GGA-PBEsol run on Cd2Hg4Se5S [P1, #1] finished: E_mix (ref. CdHg2Se3 and CdHg2S3, both Cc) = 2.956 meV atom⁻¹